Calculated properties

## tetragonal Zr₄N₂O₅ (I4cm)
MACE-MPA-0+D3(BJ) (machine-learned potential) results
V/N: 12.1 Å3/atom

## RuCu3Ga5 (I-4m2)
DFT-PBEsol results
V/N: 15.4 Å3/atom